Computed values

r2SCAN run on Pd₂Si [P-62m], C bound to the Si vacancy, the lowest of the inequivalent Si sites, C next to 6 Pd (remark: rough, from a coarse k-mesh) finished: relaxation volume = -3.4 Å^3
DD-r2SCAN run on hafnon (HfSiO₄), Ti(Hf)-P(Si), in its lowest form at each charge (remark: not checked against measurements) finished: relaxation volume for q = -1, E_F at the VBM = 3.1 Å^3, relaxation volume ΔV_rel of the -1 charge state, Fermi energy at the conduction band edge = -0.8 Å^3
HSE06 run on cubic Y2O3 [Ia-3], Hf on Y's site next to a vacancy of Y, in its lowest form at each charge (remark: not checked against measurements) finished: relaxation volume for q = -2, E_F at the VBM = 2.9 Å^3, relaxation volume ΔV_rel of the -2 charge state, Fermi energy at the conduction band edge = -6.4 Å^3, minimum dE_f/dε over defect orientations for biaxial tensile strain in the (001) plane, q = -2, E_F at the VBM = -58 meV/%, largest (most positive) strain derivative of the formation energy among defect orientations, (001) biaxial tension, charge state -2, Fermi level at the valence band maximum = -2 meV/%, strain derivative of the defect formation energy for uniaxial stress along [110] (tensile strain positive), charge state -2, E_F at the VBM, minimum over defect orientations = -64 meV/%, maximum strain derivative of the defect formation energy over orientations, uniaxial tension along [110], charge state -2, Fermi level at the VBM = 46 meV/%
DD-r2SCAN run on GaP, Nb(Ga), in its lowest form at each charge (remark: not checked against measurements) finished: relaxation volume in charge state 0 = 8.0 Å^3, rate of change of formation energy with (001) in-plane biaxial tensile strain at charge 0 = -52 meV/%, strain derivative of the defect formation energy under uniaxial tension along [110], charge state 0 = -25 meV/%
HSEsol run on GaN, Hᵢ-Li(Ga), in its lowest form at each charge (remark: not checked against measurements) finished: relaxation volume for q = +1, E_F at the VBM = 5.6 Å^3, relaxation volume ΔV_rel of the +1 charge state, Fermi energy at the conduction band edge = 11.5 Å^3, rate of change of the formation energy with equibiaxial tensile strain in (001), charge +1, Fermi level at the top of the valence band = -124 meV/%, strain derivative of the defect formation energy for uniaxial stress along [100] (tensile strain positive), charge state +1, E_F at the VBM, minimum over defect orientations = -49 meV/%, maximum strain derivative of the defect formation energy over orientations, uniaxial tension along [100], charge state +1, Fermi level at the VBM = -38 meV/%
HSE06 run on bixbyite In₂O₃ [Ia-3], Zn(In)-Ti(In), in its lowest form at each charge (remark: not checked against measurements) finished: relaxation volume in charge state 0 = -10.0 Å^3, biaxial strain coefficient of the defect formation energy ((001) plane, tensile positive), lowest value over all orientations, charge state 0 = 94 meV/%, maximum dE_f/dε over defect orientations for biaxial tensile strain in the (001) plane, charge state 0 = 119 meV/%, minimum ∂E_form/∂ε over orientations, uniaxial tension along [110] with lateral relaxation, charge state 0 = 14 meV/%, strain derivative of the defect formation energy for uniaxial stress along [110] (tensile strain positive), charge state 0, maximum over defect orientations = 66 meV/%
r2SCAN run on 4H-SiC [P6₃mc], complex of substitutional vanadium on the silicon site and substitutional magnesium on the silicon site, in its lowest form at each charge (remark: not checked against measurements) finished: relaxation volume for q = -2, E_F at the VBM = 11.8 Å^3, relaxation volume ΔV_rel of the -2 charge state, Fermi energy at the conduction band edge = 11.1 Å^3, rate of change of the formation energy with equibiaxial tensile strain in (001), charge -2, Fermi level at the top of the valence band = -251 meV/%, strain derivative of the defect formation energy for uniaxial stress along [100] (tensile strain positive), charge state -2, E_F at the VBM, minimum over defect orientations = -120 meV/%, maximum strain derivative of the defect formation energy over orientations, uniaxial tension along [100], charge state -2, Fermi level at the VBM = -61 meV/%
r2SCAN run on alpha-Al2O3 [R-3c], vanadium (V, which isn't a vacancy) on Al's site, in its lowest form at each charge (remark: not checked against measurements) finished: relaxation volume for q = +1, E_F at the VBM = 3.3 Å^3, relaxation volume ΔV_rel of the +1 charge state, Fermi energy at the conduction band edge = 11.3 Å^3